Simulation summary

r2SCAN+rVV10 predicts that Co adatom on free-standing single-layer 1T-PtSe<sub>2</sub> with a V_Pt monovacancy (landing site for approach from below) (remark: this method missed its lab check) has a height above the sheet's mid-plane of 0.21 Å.
ωB97M-V//r2SCAN+rVV10 gives the reaction Zr(CH3)2* + F* + Al(CH3)3(g) → Zr(CH3)3* + AlF(CH3)2(g) at a top Zr atom (originally bonded to 6 F) on β-ZrF<sub>4</sub>(-111) slab (1.80 nm² surface cell) (remark: not checked against measurements) a reaction energy of the ligand's uptake of 0.57 eV.